Crystal  Space group  Theory  Result
Ca2InGaSe5  Cmc21  r2SCAN+rVV10 shifted to the HSE06 gap  refractive index for 589 nm light polarised parallel to the a-axis 2.96; refractive index at 589 nm for light polarized along b 2.82; refractive index along the c axis at 589 nm 3.05
Rb2KCaCl5  Immm  r2SCAN+rVV10 shifted to the HSE06 gap  refractive index for 589 nm light polarised parallel to the a-axis 1.58; refractive index at 589 nm for light polarized along b 1.57; refractive index along the c axis at 589 nm 1.58
KAuSe2  P4/mbm  r2SCAN+rVV10 shifted to the HSE06 gap  no(589 nm) 3.05; refractive index along the c axis at 589 nm 4.48
LiTaSiO5  C2/c  r2SCAN shifted to the HSE06 gap  index of refraction for 589 nm light polarized perpendicular to the bc-plane 1.81; refractive index at 589 nm for light polarized along b 1.84; refractive index along the c axis at 589 nm 1.91
LaSe2F  Cm  r2SCAN shifted to the HSE06 gap  refractive index at 589 nm for light polarized along b 2.39; 589 nm refractive index for polarization 27° off the c-axis 2.87; 589 nm refractive index along an indicatrix axis inclined at 52° to a 3.25
Ca2Nb3O8  C2/m  r2SCAN shifted to the HSE06 gap  refractive index along the c axis at 589 nm 0.75; 589 nm refractive index along an indicatrix axis inclined at 36° to a 2.10; index of refraction at 29° to the b-axis for a wavelength of 589 nm 2.40
Sb2Se2BrCl  P3m1  r2SCAN+rVV10 shifted to the HSE06 gap  no(589 nm) 3.90; refractive index along the c axis at 589 nm 3.26
Co3Mn3Sn2O16  Cm  r2SCAN+U shifted to the HSE06 gap  589 nm refractive index for polarization 15° off the c-axis 2.50; 589 nm refractive index along an indicatrix axis inclined at 16° to a 2.81; refractive index at 589 nm for light polarized along b 2.81